First-principles data

With AM05, we obtain for W5Te8 (C2/m) an energy of formation of 0.18 eV/atom. Calculations on Ag2HgSnSTe3 (Cm, monoclinic) ((010)-plane biaxial strain: -1.6%) with evGW@r2SCAN (remark: doubtful) yield a theoretical band gap of 0.22 eV. With LAK, we obtain for In2B3N5 (I-4m2) (at 2 GPa) (remark: doubtful) a hole mass (harmonic mean over directions) of 0.572 m_e. With DFT-r2SCAN, we obtain for Ni2GeS4 (Fd-3m, cubic) ((001)-plane biaxial strain: +3%) a density of states within about 0.4 eV of the Fermi level of 0.690 states/eV per atom and a mean in-plane stress, positive in tension of 1.911 GPa. Calculations on LuNbO4 (I4_1/amd, tetragonal) with SevenNet-l3i5+D3(BJ) (machine-learned potential) yield an energy of formation of -3.04 eV/atom. With DFT-r2SCAN, we obtain for AgCu7 (Fm-3m, cubic) a volume of 12.3 Å³/atom. Calculations on Ge2N2O (Cmc2_1, orthorhombic) with DFT (LDA) yield a theoretical smallest direct gap of 2.994 eV. Calculations on CrRu3Al2 (Cmmm, orthorhombic) with DFT (LDA) (remark: doubtful) yield an energy of formation of -0.39 eV/atom. With DFT-PBEsol, we obtain for BaLuMn2O6 (P4/mmm, tetragonal) (remark: without LO-TO splitting) a top optical phonon of 686 cm-1. With PET-OMat-S (machine-learned potential), we obtain for Sc3Sn3Si2 (P-62m, hexagonal) ([1-100]–[11-20] shear strain: +1.8%) an energy relative to the unstrained cell of 0.574 meV/atom and a shear stress of 0.459 GPa. With LMBJ, we obtain for CdZn2SeTe2 (P3m1, trigonal) a mean electron mass of 0.19 m_e. With DFT-r2SCAN, we obtain for Ca2N2S (C2/c) (at 2 GPa) a longest distance from N to its first shell of neighbours of 1.240 Å and a change in volume of -3.126 %. With PET-OMat-S (machine-learned potential), we obtain for Nb4ReMo (Cmmm, orthorhombic) (P = 1.5 GPa) a volume of 17.1 Å³/atom. With MS-PBEl, we obtain for Ta5Al2C3 (R-3m, rhombohedral) (remark: doubtful: it includes the strain energy of another functional's geometry) an energy of formation of -0.55 eV/atom. Calculations on In4SSeTe4 (Cm, monoclinic) with DFT (LDA) yield a density of states within about 0.2 eV of the Fermi level of 0.203 states/eV per atom. With rev-vdW-DF2, we obtain for InC4S2F2 (P-1, triclinic) a density of 3.226 g/cm³, a mean distance to the nearest neighbour of 1.597 Å, a lattice constant a of 4.736 Å, a lattice constant b of 6.537 Å, a lattice constant c of 9.422 Å and a mean distance from the S site to its first shell of neighbours of 1.756 Å.